Calculated properties

krypton in Im-3m | r²SCAN+D3(BJ) | 50th-percentile optical transition energy 13.39 eV | energy relative to hcp 6.10 meV per atom
SiC2N4 in Pn-3m, +2.4% (111) biaxial strain | r²SCAN+rVV10 | 50th-percentile optical transition energy 6.999 eV | E(ε) − E(0) -4.420 meV per atom | mean biaxial stress (tension positive) -0.428 GPa
SiSe2 in Ibam, at 6 GPa | HSE06+BSE | 50th-percentile optical transition energy 5.928 eV
CaMgGe in P-62m, under uniaxial strain of +2.4% in the [0001] direction, other dimensions fixed | DFT-r2SCAN | 50th-percentile optical transition energy 2.257 eV | E(ε) − E(0) 3.954 meV per atom | uniaxial stress (tension positive) 2.383 GPa
AlBiSe in Pnma, constrained to the AlBiTe lattice | DFT-r2SCAN | 50th-percentile optical transition energy 3.962 eV
Sn2O3H2 in R-3 | HSE06+D3 | 50th-percentile optical transition energy 9.593 eV
Bi2CN2O2 in P-3m1 | G0W0+BSE | 50th-percentile optical transition energy 5.159 eV
BaSc4O7 in Pmmn | DFT-PBEsol | 50th-percentile optical transition energy 7.822 eV